SiF<sub>2</sub> on the bare p(2×2)-reconstructed Si(100) surface with buckled dimers, not dissociated, surface concentration 0.85E14 cm-2
functional: r2SCAN+rVV10
deformation energy of the surface: 0.92 eV
deformation energy of the adsorbate: 0.02 eV
interaction energy of the deformed adsorbate and surface: -3.40 eV
nonlocal dispersion term of the adsorption energy: -0.17 eV
zero-point energy change on adsorption: 0.06 eV
highest harmonic wavenumber of the adsorbate: 908 cm-1

atomic F adsorbed on dried amorphous SiO2, with strained, exposed Si and 1.4 free OH per nm², coverage of 0.69 × 10¹⁴ cm⁻²
functional: r2SCAN+rVV10
remark: one small patch, and a learned potential made the glass; the surface is metastable, as it has a lower form
deformation energy of the surface: 2.75 eV
interaction energy of the deformed adsorbate and surface: -5.88 eV
nonlocal dispersion term of the adsorption energy: -0.06 eV
zero-point energy change on adsorption: 0.07 eV
highest harmonic wavenumber of the adsorbate: 907 cm-1

GaCl<sub>3</sub> adsorption complex on OH-covered amorphous InGaZnO<sub>4</sub>, with 6.9 OH groups/nm², not dissociated, surface concentration 0.86E14 cm-2
functional: r2SCAN+rVV10
remark: one small patch, and a learned potential made the glass; the surface is metastable, as it has a lower form; at best metastable, as a reacted form is lower in r2SCAN+rVV10
deformation energy of the surface: 0.41 eV
deformation energy of the adsorbate: 0.50 eV
interaction energy of the deformed adsorbate and surface: -3.13 eV
nonlocal dispersion term of the adsorption energy: -0.34 eV
zero-point energy change on adsorption: 0.02 eV
highest harmonic wavenumber of the adsorbate: 419 cm-1

SiMe3(OEt) adsorbed on bare Cu(111), not dissociated, surface concentration 0.67E14 cm-2
functional: r2SCAN+rVV10
deformation energy of the surface: 0.05 eV
deformation energy of the adsorbate: 0.09 eV
interaction energy of the deformed adsorbate and surface: -0.95 eV
nonlocal dispersion term of the adsorption energy: -0.55 eV

NiCp2 adsorbed on bare W(110), not dissociated, surface concentration 0.88E14 cm-2
functional: r2SCAN+rVV10
remark: partly dissociated, with a bond stretched by over 18%
deformation energy of the surface: 0.59 eV
deformation energy of the adsorbate: 6.57 eV
interaction energy of the deformed adsorbate and surface: -12.43 eV
nonlocal dispersion term of the adsorption energy: -1.21 eV

Ti(OEt)4 adsorbed on hydroxylated α-Al2O3(0001), with 15.3 bridging OH per nm², not dissociated, surface concentration 0.73E14 cm-2
functional: r2SCAN+rVV10
deformation energy of the surface: 0.45 eV
deformation energy of the adsorbate: 0.71 eV
interaction energy of the deformed adsorbate and surface: -2.77 eV
nonlocal dispersion term of the adsorption energy: -0.74 eV

N<sub>2</sub>H<sub>4</sub> on TiN(111) terminated by a complete O layer in the following N positions, with H on one third of the O, not dissociated, surface concentration 1.08E14 cm-2
functional: r2SCAN+rVV10
remark: an idealized termination; at best metastable, as a reacted form is lower in r2SCAN+rVV10
deformation energy of the surface: 0.35 eV
deformation energy of the adsorbate: 0.01 eV
interaction energy of the deformed adsorbate and surface: -1.25 eV
nonlocal dispersion term of the adsorption energy: -0.19 eV
zero-point energy change on adsorption: 0.09 eV
highest harmonic wavenumber of the adsorbate: 3549 cm-1

C2H5SH adsorbed on the clean RuAl(110) surface, not dissociated, surface concentration 1.00E14 cm-2
functional: r2SCAN+rVV10
remark: at best metastable, as a reacted form is lower in r2SCAN+rVV10
deformation energy of the surface: 0.21 eV
deformation energy of the adsorbate: 0.03 eV
interaction energy of the deformed adsorbate and surface: -2.09 eV
nonlocal dispersion term of the adsorption energy: -0.35 eV

CO(ads) on β-Si<sub>3</sub>N<sub>4</sub>(0001), surface termination 6.0 NH<sub>2</sub>/nm² + 6.0 NH/nm², not dissociated, surface concentration 0.67E14 cm-2
functional: r2SCAN+rVV10
remark: at best metastable, as a reacted form is lower in r2SCAN+rVV10
deformation energy of the surface: 0.00 eV
deformation energy of the adsorbate: 0.00 eV
interaction energy of the deformed adsorbate and surface: -0.17 eV
nonlocal dispersion term of the adsorption energy: -0.09 eV
zero-point energy change on adsorption: 0.02 eV
highest harmonic wavenumber of the adsorbate: 2175 cm-1

AlCl3 adsorbed on chlorinated m-HfO2(-111) (2.3 nm⁻² terminal Cl, 6.9 nm⁻² bridging Cl), molecular adsorption, coverage 0.76 nm⁻²
functional: r2SCAN+rVV10
deformation energy of the surface: 0.20 eV
deformation energy of the adsorbate: 0.36 eV
interaction energy of the deformed adsorbate and surface: -1.56 eV
nonlocal dispersion term of the adsorption energy: -0.31 eV
zero-point energy change on adsorption: 0.02 eV
highest harmonic wavenumber of the adsorbate: 578 cm-1

Pt(MeCp)Me3 adsorbed on hydroxylated bixbyite Y2O3(111), with 3.1 bridging OH per nm², coverage 0.52 per nm², intact
functional: r2SCAN+rVV10
deformation energy of the surface: 0.04 eV
deformation energy of the adsorbate: 0.02 eV
interaction energy of the deformed adsorbate and surface: -1.03 eV
nonlocal dispersion term of the adsorption energy: -0.53 eV

SiHMe3 adsorbed on bare Ge(100), with buckled dimers (p(2×2)), not dissociated, surface concentration 0.78E14 cm-2
functional: r2SCAN+rVV10
deformation energy of the surface: 0.05 eV
deformation energy of the adsorbate: 0.12 eV
interaction energy of the deformed adsorbate and surface: -0.93 eV
nonlocal dispersion term of the adsorption energy: -0.31 eV